Ga4NAs3 (Amm2), neutral Ga vacancy (next to 2 N), 32-atom cell, from the pure elements
functional: HSE06
remark: doubtful: it includes the strain energy of another functional's geometry
formation enthalpy: 2.19 eV

Hf4O (Pm-3m), neutral O vacancy, 40-site supercell, μ_Hf at the Hf-rich limit
functional: HSE06
remark: doubtful: it includes the strain energy of another functional's geometry
formation enthalpy: 0.57 eV

ScF3 (R-3c), neutral H interstitial, 32-atom cell, Sc-rich
functional: AM05
remark: doubtful: it includes the strain energy of another functional's geometry
formation enthalpy: 2.51 eV

Ca2ScPd3As4 (P-4m2), neutral As vacancy (site 2 of 3), 40-site supercell, all Δμ = 0 relative to the elemental phases
functional: PBEsol
formation enthalpy: 0.76 eV

BaCo2B2 (I4/mmm), neutral C interstitial defect, 25-site supercell, all Δμ = 0 relative to the elemental phases
functional: PBEsol
formation enthalpy: 0.84 eV

Ti3ZnN (Pm-3m), neutral B interstitial, 35-atom cell, from the pure elements
functional: r2SCAN
formation enthalpy: 0.29 eV

In2Al4P5Sb (Cm), neutral Al vacancy (site 2 of 4), 36-site supercell, all Δμ = 0 relative to the elemental phases
functional: MACE-MPA-0+D3(BJ) (machine-learned potential)
formation enthalpy: 3.29 eV

In4Ga3BP8 (P2), neutral In vacancy (site 2 of 4), 32-site supercell, all Δμ = 0 relative to the elemental phases
functional: PBEsol
remark: doubtful
formation enthalpy: 3.70 eV

NpAl2 (Fd-3m), neutral N interstitial defect, 24-site supercell, μ_Np at the Np-rich limit
functional: PBEsol
remark: doubtful: a reported test of magnetic order or of stability may not show what is said of it
formation enthalpy: -1.68 eV

BiRu2AlO6 (R3), neutral Al vacancy, 40-atom cell, from the pure elements
functional: PBEsol
remark: doubtful
formation enthalpy: 4.89 eV

La2Rh2Au (P4/mbm), neutral Au vacancy, 30-site supercell, all Δμ = 0 relative to the elemental phases
functional: PET-OMAD-S (machine-learned potential)
formation enthalpy: 1.49 eV

TiNbFe4 (F-43m), neutral Fe on the Nb site, 24-site supercell, all Δμ = 0 relative to the elemental phases
functional: mBEEF
remark: doubtful: it includes the strain energy of another functional's geometry
formation enthalpy: 0.23 eV

In3GaSb4 (Pmm2), neutral native Sb interstitial, 32-site supercell, all Δμ = 0 relative to the elemental phases
functional: r2SCAN
remark: doubtful
formation enthalpy: 3.16 eV

Ta2WGe3Si3 (C2), neutral Ta vacancy, 27-site supercell, all Δμ = 0 relative to the elemental phases
functional: rev-vdW-DF2
remark: doubtful: it includes the strain energy of another functional's geometry
formation enthalpy: 2.11 eV

HfNb6AlC4 (P-6m2), neutral Hf-on-Nb antisite (site 2 of 3), 48-atom cell, from the pure elements
functional: PET-MAD-S 1.6 (machine-learned potential)
formation enthalpy: -0.46 eV

Cu7Zn (Fm-3m), neutral Cu vacancy (next to 10 Cu and 2 Zn), 32-site supercell, μ_Cu at the Cu-rich limit
functional: r2SCAN
formation enthalpy: 1.03 eV